ordered CuIn₀.₅Al₀.₅O₂ (space group P-3m1, trigonal) was studied in PBEsol, with HSE06's band energies, where its μ(m*_DOS/m0)^(3/2) for holes equals 360 cm²/(V s) and its μp in the basal plane of a uniaxial (tetragonal, trigonal or hexagonal) crystal equals 17 cm²/(V s). Within PBEsol, with HSE06's band energies, chalcopyrite ZnGeP₂ (space group I-42d, tetragonal) is found to have a μ(m*_DOS/m0)^(3/2) for holes of 160 cm²/(V s) and a μp in the basal plane of a uniaxial (tetragonal, trigonal or hexagonal) crystal of 440 cm²/(V s). Cu2GaAlO4 (space group P-3m1) was studied in PBEsol, with HSE06's band energies, where its μ(m*_DOS/m0)^(3/2) for holes equals 850 cm²/(V s) and its μp in the basal plane of a uniaxial (tetragonal, trigonal or hexagonal) crystal equals 16 cm²/(V s). Cd3Te2S (space group Imm2) (carriers: holes) was studied in PBEsol, with HSE06's band energies, where its μ(m*_DOS/m0)^(3/2) for holes equals 36 cm²/(V s), its hole momentum relaxation time equals 24 fs, its magnitude of the Seebeck coefficient at a hole concentration of 10¹⁸ cm⁻³ in that model equals 400 μV/K and its density of states effective mass m*d of holes from HSE06 bands equals 0.50 m_0. Within PBEsol, with HSE06's band energies, BeGeAs₂ (space group I-42d, tetragonal) is found to have a μ(m*_DOS/m0)^(3/2) for holes of 200 cm²/(V s) and a μp in the basal plane of a uniaxial (tetragonal, trigonal or hexagonal) crystal of 800 cm²/(V s). Within PBEsol, with HSE06's band energies, Rb3Ag3P2 (space group R-3m) is found to have a μ(m*_DOS/m0)^(3/2) for holes of 23 cm²/(V s) and a μp in the basal plane of a uniaxial (tetragonal, trigonal or hexagonal) crystal of 8 cm²/(V s). Within PBEsol, with HSE06's band energies, ordered AgGa₀.₅Al₀.₅O₂ (space group P-3m1, trigonal) is found to have a μ(m*_DOS/m0)^(3/2) for holes of 380 cm²/(V s) and a μp in the basal plane of a uniaxial (tetragonal, trigonal or hexagonal) crystal of 11 cm²/(V s).